crystal & space group & case & theory & remark & result \\
\hline
Cr4Co3IrC2 & Cm & - & SevenNet-l3i5 (machine-learned potential) & - & polycrystalline transverse sound velocity 2.636 km s⁻¹; Debye temperature ΘD from the average sound velocity 403.2 K \\
BeZnTe2 & I-42d & B substituting for Zn, 1 in 8 & r2SCAN meta-GGA & - & substitution energy 3.75 eV \\
Fr3IrF6 & Fm-3m & (110) face, d_slab = 6.8 Å & r2SCAN meta-GGA & doubtful: the cells may differ in a second way, such as a distortion that only some of them made, so their differences needn't come from the stated change & E_surf 0.19 J m-2 \\
Hg2Zn2Se3Te & P-4m2 & neutral antisite selenium on the tellurium sublattice, 32-atom cell, chemical potentials of the pure elements & DFT (PBEsol) & - & formation energy E_f -0.27 eV \\
MgPo & F-43m & - & PBEsol+SOC & - & computed band gap Eg 0.35 eV \\
CaTlBr3 & P21/m & 2D sheet, thickness of 2 layers & r2SCAN+rVV10 & doubtful & electron band mass 0.88 m_0 \\
La2Pt2In & P4/mbm & (100) surface, 3.9 Å film & MS0 & doubtful & average DOS within approximately ±0.2 eV of the Fermi level 0.826 states/eV per atom \\
InBP2 & P3m1 & Ga substituting for In (site 1 of 2), 1 in 8 & WC & doubtful: it includes the strain energy of another functional's geometry & substitution energy -1.14 eV \\